compound	system	functional	remark	initial-state adsorption energy ΔE$_{ads}$ (negative if energetically favourable) [eV]	energy of reaction ΔE$_r$ (reactants and products both separated) [eV]	E(adsorbed products before desorption) − E(separated reactants) [eV]	energy required to desorb the gaseous product [eV]
amorphous SiO$_2$ surface with 4.1 OH groups per square nanometer	reaction O-H* + SiMe4 → O-SiMe3* + CH4 (first ligand exchange), periodic cell with a 1.45 nm² cross section	HSE06-D3(BJ)//r2SCAN+rVV10 with a ωB97M-V cluster correction	not checked against measurements; one patch of a glass that a learned potential made; the reference surface relaxed to a lower form	-0.70	-1.58	-1.84	0.25